Calculated properties

r²SCAN+D3(BJ) gives I3BrCl4 (Pm) (remark: doubtful) an electron effective mass of 1.81 m0. DFT-r2SCAN predicts that FrRbK2OCl2 (I4mm) has an electron effective mass of 0.42 m0. MS1 predicts that Zr<sub>2</sub>N<sub>2</sub>O (I4/mmm) (remark: doubtful) has an electron effective mass of 0.36 m0. DFT-r2SCAN predicts that CsCaBN<sub>2</sub> (I-4m2) has an electron effective mass of 0.49 m0. WC predicts that Na<sub>4</sub>ZnAs<sub>2</sub> (R-3m) has an electron effective mass of 0.15 m0. DFT-PBEsol gives KPbIrH<sub>6</sub> (F-43m) an electron effective mass of 0.52 m0. DFT-PBEsol gives CaInAlTe<sub>4</sub> (P4/nbm) an electron effective mass of 0.18 m0. DFT-r2SCAN gives CuAgGa<sub>2</sub>Se<sub>2</sub>Te<sub>2</sub> (P1) an electron effective mass of 0.07 m0.